Computed values

[DFT (PBEsol)] Cu3Au-type Ni3Sn (remark: doubtful: the average over energy may be far from the value at the Fermi level itself, and can even change the other way): DOS within ~0.4 eV of EF = 0.856 states/eV per atom
[MACE-MPA-0+D3(BJ) (machine-learned potential)] X1-lanthanum oxyorthosilicate: E_form = -3.58 eV per atom
[HSE06 hybrid DFT] Hf2Zr5C7 (R-3m, rhombohedral), neutral vacancy on the C sublattice (V_{C}) (site 3 of 4), 42-atom supercell, elemental reference states (remark: doubtful: it includes the strain energy of another functional's geometry): formation energy = 0.76 eV
[r2SCAN meta-GGA] (100) NiSnSb surface (Pmn21, orthorhombic), film 10.3 angstroms in thickness: nearest-neighbor distance averaged over all atoms = 2.492 Å, separation of the film's two opposite outermost atomic planes = 8.958 Å, shortest interatomic contact = 2.425 Å
[DFT (PBEsol)] ZrTiSn (I4/mmm, tetragonal): lowest optical phonon frequency at Γ (imaginary shown as negative) = 87.18 cm-1
[r2SCAN meta-GGA] Mg3La3PdAu2 (P31m, trigonal), neutral La-on-Mg antisite defect (La_{Mg}), 54-site supercell: DOS within ~0.4 eV of EF = 0.816 states/eV per atom
[DFT (PBEsol)] NbNi8 (I4/mmm), (100) surface, 15.0 Å film: DOS within ~0.2 eV of EF = 1.398 states/eV per atom, near-EF spin polarization = -44.33 %, largest local magnetic moment (spin contribution) = 0.589 μ_B
[PET-OMat-S (machine-learned potential)] Pt5Ag3 (Cmmm, orthorhombic), neutral Pt-on-Ag antisite defect (Pt_{Ag}) (next to 4 Ag and 8 Pt), Pt-rich limit, 32-atom supercell: formation energy = 0.09 eV
[HSE06 hybrid DFT] Ru3Ir (Pmmn, orthorhombic) (remark: doubtful: it includes the strain energy of another functional's geometry): E_form = -0.04 eV per atom
[DFT (PBEsol)] LiNbSO (C2/m, monoclinic): E_form = -1.81 eV per atom
[WC] Ca2Sn2AsP (P4mm), (110) surface, 11.8 Å film: DOS within ~0.2 eV of EF = 0.276 states/eV per atom
[HSE03] paramontroseite VO2 (Pnma), Zr substituting for V, 1 in 8 (remark: doubtful: the cells may differ in a second way, such as a distortion that only some of them made, so their differences needn't come from the stated change): largest local magnetic moment (spin contribution) = 1.094 μ_B
[r2SCAN meta-GGA] (110) Ti3Ta2Ru4Co surface (P4mm, tetragonal), film 8.6 angstroms in thickness: nearest-neighbor distance averaged over all atoms = 2.558 Å, separation of the film's two opposite outermost atomic planes = 6.839 Å, shortest interatomic contact = 2.307 Å
[r2SCAN+D3(BJ)-ATM] Ba5Al5Sn (P-6m2, hexagonal), Hg-on-Al substitution (Hg_{Al}) (4-fold site), substituted fraction x = 1/20: DOS within ~0.4 eV of EF = 0.359 states/eV per atom
[DFT (PBEsol)] CuO (P42/mmc), P substituting for O, 5% P: DOS within ~0.4 eV of EF = 0.513 states/eV per atom
[r2SCAN meta-GGA] Y7Co2Te2 (Imm2): unit-cell parameter a = 3.865 Å, b-axis lattice constant = 15.66 Å, cell parameter along the c axis = 9.573 Å, D_calc = 5.707 g/cm3, nearest-neighbor distance averaged over all atoms = 2.902 Å, average nearest-neighbor distance around Co (CN = 7) = 2.858 Å
[r2SCAN meta-GGA] (110) MnCu2Al Heusler alloy surface, film 8.3 angstroms in thickness: γ_surf = 1.58 J/m2
[HSE06 hybrid DFT] MgZr3Pt2PdAl2 (Cm, monoclinic), neutral Al-on-Pt antisite defect (Al_{Pt}), 27-atom supercell, elemental reference states (remark: doubtful: it includes the strain energy of another functional's geometry): formation energy = 1.83 eV
[OFR2] bcc Fe (Im-3m): DOS within ~0.4 eV of EF = 1.054 states/eV per atom, near-EF spin polarization = 10.98 %, largest local magnetic moment (spin contribution) = 2.307 μ_B [expt.: ordered moment 2.2 μB (bcc, for Fe, 0 K, neutron diffraction)]
[HSE06 hybrid DFT] LiLuSTe (P3m1), (11-20) surface, 10.2 Å film: ionization potential = 5.51 eV
[MS0] Ba5RhAu2 (Pbam, orthorhombic) (remark: doubtful: it includes the strain energy of another functional's geometry): E_form = -0.46 eV per atom
[MACE-MPA-0 (machine-learned potential)] VMnGaC (P-3m1, trigonal), neutral vacancy on the Mn sublattice (v_{Mn}), 32-atom supercell, elemental reference states: formation energy = 1.83 eV
[BLYP] Sc3TiIr4 (P4/mmm), (110) surface, 8.7 Å film: calculated energy band gap = 0.00 eV
[SOGGA11] Ta2WMo3N4 (P4mm, tetragonal): DOS within ~0.4 eV of EF = 0.302 states/eV per atom
[PET-OMat-S+D3(BJ) (machine-learned potential)] CsRbCa2H6 (Fm-3m, cubic): aggregate shear-wave velocity VS = 2.784 km s⁻¹, Debye temperature ΘD from the average sound velocity = 345.1 K
[MS1] MgPb3Sn2Se6 (P3m1, trigonal), neutral Pb-on-Se antisite defect (Pb_{Se}) (site 6 of 6), 36-site supercell: calculated highest occupied to lowest unoccupied eigenvalue gap = 0.000 eV
[DFT (PBEsol)] Co2AgCu2 (P3m1), Zn substituting for Co (site 4 of 4), 25% Zn: unit-cell parameter a = 2.611 Å, cell parameter along the c axis = 21.02 Å, average nearest-neighbor distance at the 12-coordinate dopant site = 2.592 Å, change in cell volume per atom = 2.142 %
[HSE06 hybrid DFT] Ti5Ru4Pd (P4/mmm, tetragonal): DOS within ~0.2 eV of EF = 0.506 states/eV per atom
[PET-MAD-S 1.6 (machine-learned potential)] SrCaAu2Ga2 (P-3m1, trigonal): volume = 23.4 Å³/atom
[HSE06 hybrid DFT] Cd2Hg2Se3Te (P1, triclinic): calculated largest energy gap near the Fermi level = 0.411 eV, calculated highest occupied to lowest unoccupied eigenvalue gap = 0.411 eV
[MACE-MPA-0 (machine-learned potential)] ZrSnTe3S, 2D form (remark: doubtful: the cell and its end members may not have kept one structure): mixing energy relative to isostructural ZrSnTe4 and ZrSnS4 sheets = -36.88 meV per atom
[DFT (PBEsol)] RuPt (R-3m, rhombohedral): calculated energy band gap = 0.00 eV